The (110) surface of half-Heusler HfNiSn in F-43m (8.6 Å film) was studied in DFT (PBE), where its work function equals 4.16 eV.

Within SCAN, tetragonal CuZnCdScS₄ in #82 (remark: doubtful: it includes the strain energy of another functional's geometry) is found to have a formation energy per atom of -1.09 eV per atom.

Bi substituting for Mg (BiMg) in orthorhombic magnesium difluoride in #74 (1 in 8) was studied in DFT (PBE), where its energy of substitution equals 5.87 eV.

Within hybrid DFT (HSE06), CsKPt4Se6 in R3m is found to have a calculated Eg of 1.72 eV.

the monoclinic Si₅C₃Ge₂ (100) surface in #5 (15.3 Å film) was studied in HSE06@PBE, where its ionization energy equals 4.94 eV.

Within WC, the MoAlB MAB phase (001) surface (4.6 Å film) is found to have a DOS near EF (about ±0.2 eV) of 0.675 states/eV per atom.

Within r2SCAN+rVV10, the AlB2-type ThAl₂ (11-20) surface (4.4 Å film) is found to have a DOS near EF (about ±0.2 eV) of 1.183 states/eV per atom.

Within PET-OMat-S (machine-learned potential), the trigonal AuCuIn₂ (10-10) surface in #164 (10.9 Å film) is found to have a surface energy of 0.55 J/m^2.

orthorhombic Ga₆AsSb₅ in #25 was studied in DFT-LDA, where its calculated HOMO-LUMO gap equals 0.000 eV.

Within DFT (PBEsol), the gamma-copper monobromide (110) surface in #216 (3.9 Å film) is found to have a surface energy of 0.13 J/m^2.

monoclinic PbGeSi₈ in #8 was studied in GFN1-xTB (tight binding), where its calculated Eg equals 0.00 eV.

the trigonal MoGeC₂ (11-20) surface in #156 (6.4 Å film) was studied in DFT (PBEsol), where its surface energy equals 2.00 J/m^2.

A neutral Ti-site vacancy (VTi) in monoclinic magnesium titanium trioxide in #12 (30-atom cell) was studied in DFT (PBEsol), where its total spin magnetic moment of the cell equals 3.913 μB and its maximum spin magnetic moment on a single atom equals 0.958 μB.

Within SevenNet-0 (machine-learned potential), Y2TaNbO8 in C2 is found to have a Voigt–Reuss–Hill shear modulus of 58.63 GPa, a VRH Young's modulus of 154.0 GPa, a Poisson's ratio νH in the Hill approximation of 0.314, a polycrystalline longitudinal elastic wave velocity vl of 5.850 km s⁻¹, an aggregate shear-wave velocity VS of 3.048 km s⁻¹ and a Debye temperature from elastic constants of 435.1 K.

tetragonal Hf₄CN₂ in #119 was studied in PET-OMat-S (machine-learned potential), where its ΔE_mix vs. I4/mmm Hf₄N₃ and I4/mmm Hf₄C₃ equals -26.29 meV atom⁻¹.

A neutral Se vacancy in a sheet of ZrSnS2Se2 (36-atom cell) was studied in DFT (PBE), where its geometric thickness (center to center of the outermost atoms) equals 3.446 Å, its avg. 1NN radial relaxation around the defect (+ outward, − inward) equals 0.358 Å and its max. displacement of host atoms equals 0.406 Å.

A sheet of PbSb2Te4 in R-3m (2 layers) was studied in r2SCAN+rVV10, where its EA equals 4.33 eV.

Within DFT-LDA, a (010) slab of cotunnite (plumbous chloride) (6.7 Å film) (remark: doubtful: it includes the strain energy of another functional's geometry) is found to have a surface energy of 0.45 J/m^2.

A neutral Ga-on-As antisite (GaAs) in trigonal Ga₃AsSb₂ in #156 (24-atom cell) was studied in DFT (PBEsol), where its avg. 1NN radial relaxation around the defect (+ outward, − inward) equals -0.049 Å and its max. displacement of host atoms equals 0.076 Å.

When bulk Ga2Te3 (F-43m) is measured, the band gap is 1.3 eV. the monoclinic gallium sesquitelluride (010) surface in #9 (12.9 Å film) was studied in PBEsol+D3, where its calculated Eg equals 0.58 eV.

Within DFT (PBE), Te substituting for P (TeP) in cementite-type Pd₃P (1 in 8) is found to have a DOS near EF (about ±0.4 eV) of 0.393 states/eV per atom.

monoclinic LaSc₄AlN₆ in #12 was studied in DFT (PBEsol), where its average volume per atom equals 12.0 Å³/atom.

A neutral Se-site vacancy (VSe) in hexagonal HfReS₂Se₂ in #187 (24-atom cell) was studied in PBE+D3(BJ), where its avg. 1NN radial relaxation around the defect (+ outward, − inward) equals 0.206 Å and its max. displacement of host atoms equals 0.406 Å.

monoclinic Sr₂SbVO₆ in #6 was studied in PET-OMat-S (machine-learned potential), where its Debye temperature from elastic constants equals 350.1 K.